DFT results

Within DFT (r2SCAN), RuAu5Zn6 (Cmmm) is found to have a Ru 4d orbital occupancy per atom of 8.0, an EF-referenced center of mass of the occupied Ru 4d partial DOS of -1.91 eV, an Au 5d orbital occupancy per atom of 9.8, an EF-referenced center of mass of the occupied Au 5d partial DOS of -5.29 eV, a Zn 3d orbital occupancy per atom of 10 and an EF-referenced center of mass of the occupied Zn 3d partial DOS of -7.82 eV.
Within DFT (r2SCAN), Fe2NiPt6 (Fmmm) is found to have a net spin moment of 1.1 μB per atom.
Within hybrid DFT (HSE06), PoS2 (C2/m) is found to have a calculated band gap Eg of 1.6 eV.
Within r2SCAN+rVV10, BaAgN (C2/m) is found to have a N_4d(EF) of Ag in states/(eV·Ag atom) of 0.020, a N_5d(EF) of Ba in states/(eV·Ba atom) of 0.41 and a N_2p(EF) of N in states/(eV·N atom) of 0.67.
SrCaMgBi2 (Cmc21) was studied in r2SCAN+rVV10, where its effective hole mass along the crystallographic c axis equals 0.094 m₀, its mh* along b equals 0.54 m₀ and its a-axis hole effective mass equals 0.66 m₀.
Within DFT (r2SCAN), ZrNi9Al2 (P4/mmm) is found to have a color coordinate L* of 83, an a* of 2, a b* of 6 and a CIELAB chroma of 6.
Within r2SCAN+U, BiMnSbO6 (P42nm) is found to have a Mn quadrupolar coupling constant CQ (absolute value) of 24.5 MHz, a highest-frequency Mn NQR line of 7.07 MHz, an antimony electric field gradient (Vzz) of 6.74 ×10²¹ V/m², a ηQ(Sb) of 0.01, a Sb quadrupolar coupling constant CQ (absolute value) of 88.4 MHz and a highest-frequency Sb NQR line of 26.5 MHz.
Within DFT (r2SCAN), CaTa2O(P4O13)(P2O7) (C2/m) is found to have a Ta 5d orbital occupancy per atom of 2.4, a barycentre of the filled part of the Ta 5d band referenced to the valence band edge Ev of -4.34 eV, a P 3p orbital occupancy per atom of 1.1, a barycentre of the filled part of the P 3p band referenced to the valence band edge Ev of -5.59 eV, an O 2p orbital occupancy per atom of 5.0 and a barycentre of the filled part of the O 2p band referenced to the valence band edge Ev of -2.93 eV.
Experimentally, MnSiO3 (clinopyroxene P21/c) has a bulk modulus of 102 GPa. manganese metasilicate (MnSiO3) (I41/a) was studied in r2SCAN+U, where its dE_g/dP equals 15.0 meV/GPa, its calculated band gap volume deformation potential equals -2.51 eV, its calculated direct-gap volume deformation potential aV equals -2.20 eV, its d ln μ/d ln V of the magnetic moment μ equals 0.06 and its bulk modulus −V(∂P/∂V) equals 168 GPa.
ZrAgAl2 (P4/mmm) was studied in DFT (r2SCAN), where its interband contribution to ε2 at 3 eV equals 15 and its interband contribution to ε2 at 5 eV equals 11.
Within r2SCAN+rVV10, KLiScBr5 (C2/c) is found to have a m* of holes at 13° from the a-axis of 2.4 m₀, a mh* along b of 3.2 m₀ and a valence-band hole effective mass at an angle of 13° to the reciprocal axis c* of 3.6 m₀.
Within DFT (r2SCAN), Sr2Ca6Mg (C2/m) is found to have a crystallographic density Dx of 1.87 g/cm3.
Ba3Sn2As4 (C2/c) was studied in hybrid DFT (HSE06), where its calculated band gap Eg equals 1.1 eV.
Within r2SCAN+rVV10, C6H18Cl4P2Si (P21/c) is found to have a mean net atomic charge of Si from Bader analysis of 2.67 e, a mean net atomic charge of C from Bader analysis of -0.72 e, a mean net atomic charge of P from Bader analysis of 1.66 e, a mean net atomic charge of H from Bader analysis of 0.07 e and a mean net atomic charge of Cl from Bader analysis of -0.76 e.
The 119Sn Mössbauer spectrum of Y3Pt4Sn4 (Immm) was studied in DFT (r2SCAN), where its average Mössbauer isomer shift (IS) referenced to CaSnO3 or SnO2 equals 1.63 mm/s.
Li3Tb2TmSe6 (C2/m) was studied in DFT (r2SCAN), where its ΔEf equals -2.0 eV/atom.
Ca10Si3O12(SO4)3F2 (P-6) was studied in DFT (r2SCAN), where its avg. Bader vol. (Ca) equals 11.9 Å³, its avg. Bader vol. (Si) equals 2.8 Å³, its avg. Bader vol. (S) equals 3.4 Å³, its avg. Bader vol. (O) equals 14.9 Å³ and its avg. Bader vol. (F) equals 17.3 Å³.
Within r2SCAN+rVV10, ordered CsMg0.5Zn0.5Cl3 (R-3m) is found to have an n-type DOS effective mass of 0.62 m₀, a CB effective density of states at 300 K of 1.2e+19 per cm³, a ΔE to next CB of 0.83 eV, a hole effective mass mp* of 3.3 m₀, a density-of-states mass md* for holes of 2.7 m₀ and an effective density of states at the valence band edge at 300 K of 1.1e+20 per cm³.
Within DFT (r2SCAN), V12MoGe3 (Pmmm) is found to have a plasma frequency of 2.22 eV, a r.m.s. Fermi speed of 1.60 ×10⁵ m/s, a ρλ of 17.4 ×10⁻¹⁶ Ω m², a plasma frequency along the direction where it is lowest of 2.07 eV, a largest intraband plasma frequency of 2.43 eV and an electrical resistivity times electron mean free path (ρ·λ) for transport along the best axis of 15.7 ×10⁻¹⁶ Ω m².
Within DFT (r2SCAN), Ti5Mo (P4/mmm) is found to have an unscreened intraband plasma energy of 3.86 eV, a lowest bare plasma energy over all polarisations of 2.48 eV, a lowest volume plasmon energy Ep of 9.24 eV, a −Re(ε)/Im(ε) at a wavelength of 633 nm of 0.06, a solar absorptivity of the opaque material of 40 % and a visible light transmittance of a 10 nm film of 27 %.
Rb(O2)4F6 (P-1) was studied in hybrid DFT (HSE06), where its calculated direct gap Eg^dir equals 3.60 eV.
Within r2SCAN+rVV10, bismuth sulfide (Bi2S3) (R-3m) is found to have an energy separation between the two highest valence bands of 0.78 eV.
Within DFT (r2SCAN), Sc2WRh9 (P4/mmm) is found to have an interband contribution to ε2 at 0.5 eV of 69, an interband contribution to ε2 at 0.75 eV of 54, an interband contribution to ε2 at 1 eV of 63, an interband contribution to ε2 at 1.25 eV of 55, an interband contribution to ε2 at 1.5 eV of 44 and an interband contribution to ε2 at 2 eV of 35.
Within r2SCAN+U, Cu2CoCrO4 (P-3m1) is found to have an n-type DOS effective mass of 4.5 m₀, a CB effective density of states at 300 K of 2.4e+20 per cm³, an energy of the next same-spin conduction band above the lowest conduction band of 0.02 eV, a hole effective mass mp* of 4.7 m₀, a density-of-states mass md* for holes of 10 m₀ and an effective density of states at the valence band edge at 300 K of 8.1e+20 per cm³.
VFePt3 (C2/c) was studied in DFT (r2SCAN), where its N_3d(EF) of V in states/(eV·V atom) equals 1.20, its N_3d(EF) of Fe in states/(eV·Fe atom) equals 0.81 and its N_5d(EF) of Pt in states/(eV·Pt atom) equals 0.36.
Within DFT (r2SCAN), Ca2RuSn2 (C2/m) is found to have an elastic stiffness constant C11 of 79.6 GPa, an elastic stiffness constant C12 of 45.2 GPa, an elastic stiffness constant C13 of 35.1 GPa, an elastic stiffness constant C22 of 107 GPa, an elastic stiffness constant C23 of 39.3 GPa and an elastic stiffness constant C33 of 111 GPa.
Tl4Y3NpSe8 (R-3m) was studied in r2SCAN+rVV10, where its n-type DOS effective mass equals 1.6 m₀, its CB effective density of states at 300 K equals 5.2e+19 per cm³, its energy of the next same-spin conduction band above the lowest conduction band equals 0.00 eV, its energy distance to the bottom of the conduction band of opposite spin equals 0.07 eV, its hole effective mass mp* equals 1.3 m₀ and its density-of-states mass md* for holes equals 1.6 m₀.
Within r2SCAN+rVV10, K2HgNpS4 (P2/m) is found to have an effective density of states at the valence band edge at 300 K of 1.9e+19 per cm³, a valence-band separation Ev1 − Ev2 within the VBM spin channel of 0.71 eV and an energy separation between the spin-up and spin-down valence-band maxima of 0.34 eV.
Within DFT (r2SCAN), Gd3FeAlS7 (P63) is found to have a net spin moment of 0.6 μB per atom.
Within DFT (r2SCAN), LaIrGeN (P4/nmm) is found to have a color coordinate L* of 63, an a* of -1, a b* of -6 and a CIELAB chroma of 6.
Within r2SCAN+rVV10, NaAcCl4 (I41/amd) is found to have a calculated direct gap Eg^dir of 5.14 eV and a calculated band gap with SOC of 5.00 eV.
Within hybrid DFT (HSE06), MnFeCoGe (F-43m) is found to have a calculated band gap in one spin channel of 0.43 eV.